* MgZrIrAl [F-43m]: LDA formation energy per atom -0.68 eV per atom